First-principles data

CuCdGaS3 [Cm], -1.5% biaxial strain in the (001) plane by DFT-r2SCAN (remark: without LO-TO splitting) → highest zone-center phonon frequency 374 cm-1
GaIn$_2$As$_3$ [P3m1, #156], in the unit cell of In$_2$GaP$_3$ by DFT-r2SCAN → mean distance to the nearest neighbour 2.461 Å, mean distance from the As site to its 4 nearest neighbours 2.497 Å
RuRhTa$_2$ [P4/mmm, #123] by DFT-r2SCAN → resistivity times mean free path, ρλ (along c) 8.582 10⁻¹⁶ Ω m²
IrZr$_5$ [Cmmm, #65] by DFT-HSE06 → lowest optical phonon at the zone centre (negative if imaginary) -101.3 cm⁻¹